First-principles data

Within DD-r2SCAN, Co on Y's site in cubic Y2O3 (space group Ia-3) (on the Y site with 6 O neighbours at a mean 2.28 Å, net spin 3 μB at charge -1 and 2 μB at charge -2, in a metastable form at charge -1) (remark: a lower electronic state was found; a real capture probably passes through an excited state; one vibration describes it poorly; such barriers missed their lab check, and real ones can be far lower) is found to have a height of the crossing point above the initial-state minimum in the configuration coordinate diagram, electron capture at q = -1 of 0.15 eV and a Marcus electron-capture barrier, q = -1 of 0.09 eV.
Al(CH₃)₃* on Al/Co-terminated CoAl(110) precovered with 6.6 Cl*/nm² (0.91 nm² cell) was studied in rev-vdW-DF2 (remark: this method missed its lab check on clean surfaces; an adsorbed state may be short-lived; it may split as it lands; it binds differently on the clean surface), where its coverage-induced change in adsorption energy from the clean surface (positive if weaker) equals 0.84 eV.
Within HSE06 hybrid DFT, W on Ga's site with added H near the interface of amorphous SiO2 on β-Ga2O3(-201) (2.6 Å into the β-Ga2O3 from interface 1) (remark: one site in one model) is found to have a net spin magnetic moment in charge state +4 of 0.00 μB.
Within r2SCAN meta-GGA, an O atom (bonded to 2 In and 2 Zn; 2.81 Å from the defect) at two interstitial H from a split H2 (charge 0; as one H on metal and a hydroxyl; the metals nearest to either H are Zn at 1.7 Å, In at 2.1 Å, In at 2.6 Å, In at 2.8 Å and In at 2.9 Å) in In-Zn-O in the amorphous phase (In:Zn at. ratio 2:1) (remark: such values missed their lab check; a learned potential made the glass) is found to have a ¹⁷O NMR quadrupolar coupling parameter C_Q of 2.70 MHz and a quadrupolar asymmetry of 0.38.
Within r2SCAN meta-GGA, N on O's site near the interface of amorphous Al2O3 on amorphous InGaZnO4 (6.6 Å into the amorphous InGaZnO4 from interface 2, at a site bonded to 2 Ga + 1 In + 1 Zn) (remark: one site in one model; includes a wider rearrangement of the stack; not converged with the cell's size; its depth differs with its charge; the same calculation in HSE06 missed its lab check) is found to have an effective correlation energy U for defect charge q = 0 of -0.39 eV.
Within r2SCAN+rVV10, the reaction Mg* + 2 F* + H(Me2amd)(g) → Mg vacancy + MgF(Me2amd)(g) + HF(g) (Me2amd = N,N'-dimethylacetamidinate) at a top Mg atom (originally bonded to 5 F) on MgF₂(110) surface (1.58 nm² cell) (remark: this method missed its lab check on which materials etch) is found to have a ΔE_overall per atom removed of 6.13 eV.
Within r2SCAN + T-matrix and Boltzmann transport, a vacancy on the Te sublattice of cubic zinc telluride (space group F4̄3m) (charge +2, no free-carrier scattering) (remark: this method missed its lab check on dopants that give free carriers; the defect's scattering is probably a little low; a lower structure may have been missed; this charge state may not be the stable one) is found to have a defect concentration for a 10% reduction in lattice thermal conductivity at 300 K of 3.6e+18 cm⁻³ and a defect concentration for a 50% reduction in lattice thermal conductivity at 300 K of 4.6e+19 cm⁻³.
Within r2SCAN meta-GGA, InAlP₂, P-4m2 phase, with 3.12% of P replaced by O (6.8 × 10^20 cm^-3) (ordered alloy, periodic array of neutral dopants, at the undoped r2SCAN lattice, no spin-orbit coupling) (remark: not checked against measurements) is found to have a calculated centre of gravity of the minority-spin impurity band in the band gap above the top of the valence band of 1.18 eV, a calculated bottom of the in-gap minority-spin impurity band, measured from the valence band maximum of 1.04 eV, a calculated upper limit of the minority-spin band of impurity gap states above the valence-band maximum (VBM) of 1.23 eV, an in-gap impurity band (IB) occupancy for minority spin of 0.0 %, an O-projected weight of the in-gap impurity band (minority spin) of 11 % and a projection of the spin-down (minority) in-gap impurity band onto the atoms adjacent to O of 43 %.
the protonolysis reaction Sc(NH₂)₂Cl(g) + NH₃(g) → Sc(NH₂)₃(g) + HCl(g) was studied in r2SCAN-D4//ωB97X-D3(BJ) (remark: the same calculation in ωB97M-V missed its lab check on transition metals' reaction enthalpies), where its ΔH_r(T = 298 K) equals 126.1 kJ/mol.
The etch step (*O)Si(OH)3 + H2O(g) + H2O(g) → *OH + H2O(g) + Si(OH)4(g) (H2O breaking the last Si-O back bond, with a second H2O as the proton's relay; once the site has reacted with 2 H2O) on α-SiO₂ (quartz) (101̄0) with 7.6 vicinal Si–OH per nm² (1.31 nm² cell) was studied in r2SCAN+rVV10 (remark: other bonds change too), where its final-state length of the newly formed O–H bond equals 0.96 Å.
Within r2SCAN meta-GGA, a N–N defect pair (N_C–N_C) in 4H-silicon carbide (in its lowest form at each charge) (remark: the pair may not be bound; not checked against measurements) is found to have a trace of the relaxation volume tensor for q = +1, E_F at the VBM of -4.3 Å3, a relaxation volume in charge state +1 with the Fermi level at the conduction band minimum of -3.9 Å3, a gradient of formation energy against tensile biaxial strain, (001) plane, charge +1, p-type limit (E_F at VBM) of 39 meV/%, a strain derivative of the defect formation energy for uniaxial stress along [100] (tensile strain positive), charge state +1, E_F at the VBM, minimum over defect orientations of -5 meV/% and a maximum strain derivative of the defect formation energy over orientations, uniaxial tension along [100], charge state +1, Fermi level at the VBM of 56 meV/%.
Mg at the Σ11 (113)[1-10] symmetric tilt grain boundary in bcc Mo (1.01 solute atoms per nm²) was studied in DFT (PBEsol) (remark: the same calculation in r2SCAN missed its lab check), where its ΔE_seg of the lowest-energy segregation site vs. the most stable bulk Mo site (negative = favourable) equals -1.10 eV.
Within r2SCAN meta-GGA, substitutional Nb at the Rh site of the Σ5 (310)[001] symmetric tilt grain boundary in CsCl-type RhAl (one solute atom per 0.84 nm²) (remark: not checked against measurements) is found to have a Rice-Wang change in cleavage work per impurity atom (negative when embrittling), impurity at its minimum-energy site on either cleaved surface of 0.56 eV, a change in work of separation per unit area (solute at its most stable site on either fracture surface) of 0.11 J/m^2 and a FS segregation energy of the solute from a substitutional site in bulk RhAl, minimum-energy site on either fracture surface (negative = bound) of -1.23 eV.
Within binary-encounter-Bethe (BEB) theory on G0W0 levels//ωB97X-D3(BJ), gaseous CoH(CO) (name: carbonylhydridocobalt) (remark: not checked against measurements) is found to have a total electron-impact ionization cross section at 70 eV of 7.55 Å², a total electron-impact ionization cross section at 100 eV of 7.71 Å², a total electron-impact ionization cross section at 200 eV of 6.81 Å², a total electron-impact ionization cross section at 500 eV of 4.51 Å² and a total electron-impact ionization cross section at 1000 eV of 2.90 Å².
Vacancy-assisted Au migration in TiTaN<sub>2</sub> (space group I4<sub>1</sub>/amd, tetragonal) (ordered alloy, substitutional on the N site, paired with a N vacancy) was studied in PBEsol on r2SCAN geometries (remark: not checked against measurements), where its vacancy–solute binding energy, positive for attraction equals 0.72 eV.
An O atom (bonded to 2 Ga and 2 Zn; to 2 Ga and 1 Zn without the defect; 2.39 Å from the defect) at interstitial H (charge -1; as H on metal; nearest metals Ga at 1.5 Å, Ga at 2.4 Å, Ga at 2.6 Å, Ga at 3.0 Å and Ga at 3.1 Å) in Ga-Zn-O in the amorphous phase (Ga:Zn at. ratio 5:1) was studied in HSE06 on r2SCAN geometries (remark: such values missed their lab check; a learned potential made the glass; usually not the lowest form at this charge), where its ¹⁷O NMR quadrupolar coupling parameter C_Q equals -4.15 MHz.
Sc–N bond breaking in ScCl₂(H₂O)-NHSc(OH)₂(H₂O) (ScN model cluster) by H₂O₂(aq) with its O–O bond retained (3 further explicit waters, etchant at 1 mol/L, an alternative to the lowest path found, a path on which the metal first binds the new group) was studied in ωB97M-V/C-PCM//B3LYP-D4 (remark: this method missed its lab check; the metal has fewer neighbors than in many solids, so may react far more easily than its film; the metal may hold too few waters; ωB97M-V's barriers on metals are below measured ones; forms with a further bridge, which can be much lower, were left out), where its ΔG‡(25 °C, largest rise from reactants or any earlier minimum) equals 71.3 kJ/mol.
The removal of one surface atom as TiI4(g) on I-adsorbed TiN(100) (θ = 11.2 I/nm², initially adsorbate-free surface) (0.71 nm² cell) was studied in rev-vdW-DF2//r2SCAN+rVV10 (remark: not checked against measurements; a rebuilt layer, which a real surface needn't reach; an upper bound), where its energy required for removal at the least strongly held site found, any ligands being taken from the surface equals 0.00 eV.
CH₃CH₂OH* → CH₂CH₂OH* + H* on Ru(0001) already carrying 5.9 × 10¹⁴ CH₃/cm² (1.02 nm² cell) was studied in RPBE//rev-vdW-DF2 (remark: the reactant is unbound in this method, so this means little), where its activation energy (E_a) relative to the adsorbed reactant state equals 1.22 eV.
Within LAK on r2SCAN geometries, an O atom (bonded to 1 In, 1 Ga and 1 Zn; 2.99 Å from the defect) at interstitial H (charge +1; as a hydroxyl; nearest metals Zn at 2.5 Å, Zn at 2.5 Å, Ga at 2.5 Å, In at 2.7 Å and In at 3.2 Å) in In-Ga-Zn oxide (amorphous, 2:1:2 metal atomic ratio) (remark: such values missed their lab check; a learned potential made the glass) is found to have a ¹⁷O NMR quadrupolar coupling parameter C_Q of 3.73 MHz.
An O atom (bonded to 2 In and 2 Zn; 3.05 Å from the defect) at an O vacancy holding one H (charge +1; as H on metal; the missing O was bonded to 1 In and 2 Zn; nearest metals Zn at 1.9 Å, Zn at 2.0 Å, In at 2.1 Å, In at 3.3 Å and Ga at 3.4 Å) in In-Ga-Zn oxide (amorphous, 3:1:2 metal atomic ratio) was studied in r2SCAN meta-GGA (remark: such values missed their lab check; a learned potential made the glass), where its ¹⁷O NMR quadrupolar coupling parameter C_Q equals 2.87 MHz and its quadrupolar asymmetry equals 0.76.
Within r2SCAN ΔSCF, an In atom (neighbours O at 2.10, 2.14, 2.14 and 2.18 Å; H at 1.90 Å; nearest metal Ga at 3.20 Å; 1.9 Å from the defect) at interstitial H (charge -1; as H on metal; nearest metals In at 1.9 Å, In at 2.1 Å, Ga at 2.8 Å, In at 3.0 Å and Ga at 3.0 Å) in In-Ga-Zn oxide (amorphous, 1:4:1 metal atomic ratio) (remark: not checked against measurements; a learned potential made the glass; usually not the lowest form at this charge; without the cell's charged background, about 0.2 eV higher per unit of positive charge) is found to have a XPS chemical shift ΔE_b of the In 3d level relative to its mean in the defect-free film of 0.16 eV.
A substitutional Os impurity in cubic carbon (space group Fd3̄m) (charge -1, spin 1/2, about C3v symmetry, nucleus: C with 4 C at 1.50 to 1.56 Å and 1 Os at 2.49 Å, 2.49 Å from the atom with the most spin, mean of 3 alike) was studied in r2SCAN on HSE06 geometries, where its net unpaired spin inside the atomic Voronoi polyhedron equals 0.011 electrons.
A vacancy–Sc defect pair (V_N–Sc_Ga) in wurtzite gallium nitride (space group P6₃mc) (charge +2, spin 1/2, about Cs symmetry, nucleus: Ga with 4 N at 1.93 to 2.04 Å, 5.13 Å from the atom with the most spin) was studied in HSE06 hybrid DFT, where its ⁶⁹Ga quadrupole coupling constant equals 24.5 MHz, its η_EFG equals 0.28, its net unpaired spin inside the atomic Voronoi polyhedron equals 0.004 electrons, its N_s↑ − N_s↓ in the atom's PAW sphere equals 0.001 electrons, its N_p↑ − N_p↓ in the atom's PAW sphere equals 0.002 electrons and its N_d↑ − N_d↓ in the atom's PAW sphere equals 0.001 electrons.